At the AM05+U level, Al4ZrTiO10 (space group Amm2) shows a m_e* of 3.91 m_0. At the DFT-PBEsol level, jacobsite (manganese ferrite) (remark: not the ground state; doubtful: it includes the strain energy of another functional's geometry) shows a ΔH_f of -1.2 eV/atom. As measured, it has a formation enthalpy of -292.8 kcal/mol (spinel, 298 K, galvanic cell EMF).